Task: estimate the r2SCAN result for Au$_2$K$_4$O [I4/mmm, No. 139].
Answer: V/N 31.9 Å^3/atom

Q: What does r2SCAN give for Cu$_3$O$_4$Ti [P-1, No. 2]?
A: The maximum local magnetic moment is 0.62 Bohr magnetons, the saturation magnetization is 0.00 T and the magnetic energy difference ΔE = E$_{other}$ − E$_{FM}$ (lowest-energy other order) is -9 meV per magnetic atom.

Task: estimate the HSE06 result for CuF$_4$Sr [I4/mcm, No. 140].
Answer: formation enthalpy -2.99 eV per atom

Q: What does r2SCAN give for AgBiCl$_6$Cs$_2$ double perovskite [Fm-3m, No. 225]?
A: The formation enthalpy is -1.59 eV per atom.

Task: estimate the r2SCANh result for CdCsNaTe$_2$ [Cccm, No. 66].
Answer: formation enthalpy -1.07 eV per atom

Q: What does r2SCAN give for B$_3$Re$_2$W [P-62m, No. 189]?
A: The formation enthalpy is -0.18 eV per atom.

Task: estimate the r2SCAN+rVV10 fit to orders result for Mn$_2$SSe [P-6m2, No. 187] (transition: Néel).
Answer: T_N^MF (total-energy mapping) 726 K, paramagnetic Curie temperature θ$_p$ by total-energy mapping of magnetic orders -1107 K, width of the magnon spectrum from mapping the energies of magnetic orders onto a spin model 82 meV and spin-wave velocity (total-energy mapping) 37.8 km s⁻¹

Task: estimate the PBE result for Re11Pd2Al7 [P4/mmm].
Answer: formation enthalpy -0.32 eV per atom